Computed values

Within DFT-PBE, P incorporated on the O sublattice (next to 1 Zr) in Pb2ZrTiO6 (P4mm) (dopant: P, 8.33%) (remark: doubtful: the moment doesn't fit the electron count, so bands are partly filled on this k-mesh) is found to have a net spin moment of the cell of 0.749 μB and a largest spin moment on one atom of 0.180 μB.
Sb incorporated on the Ge sublattice (site 2 of 3) in Ge3Si3N8 (Cc) (sublattice concentration 1/6) was studied in DFT (LDA) (remark: doubtful: the moment doesn't fit the electron count, so bands are partly filled on this k-mesh), where its net spin moment of the cell equals 0.721 μB and its largest spin moment on one atom equals 0.207 μB.